Os on Ga's site in zinc-blende GaAs in F-43m (charge 0, spin 1/2, about C3v symmetry, nucleus: As with 1 Os at 2.40 Å and 3 Ga at 2.46 Å, 2.4 Å from the atom with the most spin) was studied in r2SCAN on HSE06 geometries (remark: sensitive to the k-mesh), where its eQV_zz/h at the ⁷⁵As nucleus equals -56.8 MHz and its net spin within the atom's Voronoi cell equals 0.086 electrons.